First-principles data

With r²SCAN+rVV10, from the Fermi surface, we obtain for La₂Sb₄Zn (#115) an average plasma frequency ωp of 4.43 eV. Calculations on H₇RbRh₂ (#65) with r²SCAN+rVV10 yield a net spin moment of 0.00 μ_B/atom.